First-principles data

DFT (r2SCAN) gives neutral V_Ta (next to 6 N) in Ta2Nb2CN3 (P3m1) (supercell of 32 atoms) a density of states within about 0.4 eV of the Fermi level of 0.307 states/eV per atom.
DFT (PBEsol) gives a neutral Si-on-Ni antisite in TaNiSi (F-43m) (24-atom cell) a density of states within about 0.4 eV of the Fermi level of 0.562 states/eV per atom.
RPBE gives NbSi2 (P3212) a density of states within about 0.4 eV of the Fermi level of 0.318 states/eV per atom.
DFT (PBE) gives N_C (site 3 of 3) in WTi4C5 (R-3m) (6.67% N-doped) a density of states within about 0.4 eV of the Fermi level of 0.199 states/eV per atom.
DFT (PBE) gives LiAg3 (P63/mmc) (under +3% of biaxial strain in the (0001) plane) (remark: doubtful) a density of states within about 0.4 eV of the Fermi level of 0.254 states/eV per atom.
DFT (PBE) predicts that Sn substituting for Si in tetragonal WSi2 (I4/mmm) (under +2% of biaxial strain in the (001) plane, 10% Sn) has a density of states within about 0.4 eV of the Fermi level of 0.151 states/eV per atom.
DFT (r2SCAN) predicts that HfZr2TiN4 (P2/m) has a density of states within about 0.4 eV of the Fermi level of 0.366 states/eV per atom.
DFT (LDA) predicts that Ga_Al in CoAl2 (P-3m1) (5.56% Ga-doped) has a density of states within about 0.4 eV of the Fermi level of 0.675 states/eV per atom, a spin polarisation near the Fermi level of -8.62 %, a net spin moment of the cell of 2.796 μB and a largest spin moment on one atom of 0.354 μB.
DFT (r2SCAN) predicts that YRe2 (P63/mmc) has a density of states within about 0.4 eV of the Fermi level of 0.685 states/eV per atom.
DFT (PBEsol) gives HfZrTiN3 (P3m1) a density of states within about 0.4 eV of the Fermi level of 0.339 states/eV per atom.
DFT (PBEsol) gives Ge_As in NaSn2As2 (R-3m) (site fraction 1/14) a density of states within about 0.4 eV of the Fermi level of 0.302 states/eV per atom.
DFT (PBEsol) gives Ni6CuIn5 (Pmm2) a density of states within about 0.4 eV of the Fermi level of 0.524 states/eV per atom.